Simulation summary

| compound | space group | system | functional | remark | lattice thermal conductivity at 200 K [W/(m K)] | lattice thermal conductivity at 400 K [W/(m K)] | lattice thermal conductivity at 600 K [W/(m K)] |
|---|---|---|---|---|---|---|---|
| 4H-silicon carbide | P6_3mc, hexagonal | La(Si) defect, 4H structure, k site of the Si sublattice, defect charge -1, 1e20 defects per cm³, phonon-carrier scattering excluded, isotropic average | r²SCAN + T-matrix and Boltzmann transport | this method missed its lab check on dopants that give free carriers; the defect's scattering is probably a little low | 173 | 105 | 78.2 |